Calculated properties

r²SCAN+rVV10 run on α-cristobalite SiO₂(101) with 4.9 single Si-OH groups per nm², reaction O-Mg(C5H5)* + O3 → O-Mg(C5H5O3)* (oxidant's insertion; following O-H* + MgCp2 → O-Mg(C5H5)* + CpH; the grafted Mg is bonded to one O and one OH of the surface), 1.63 nm² cell (remark: other bonds change too; the saddle covers only part of the step; the saddle may be that of another motion) finished: zero-point vibrational correction to E_a, from the start of the path = -0.03 eV, difference in zero-point energy between the transition state and the separated reactants = 0.07 eV